Calculated properties

Q: What does VASP (PBEsol with hybrid band edges) give for Nb-doped WS2 (10^20.56 cm⁻³) grown at 650 °C with an anion share of 0.3 (remark: an upper limit)?
A: The log₁₀(compensating charge density/cm⁻³) is 12.

Task: estimate the HSE (25% exact exchange in Si, 33% in Ge) defect energies in mass action result for Ga-doped Ge (10^19.8 cm⁻³) grown at 900 °C (remark: an upper limit).
Answer: log₁₀(compensating charge density/cm⁻³) 12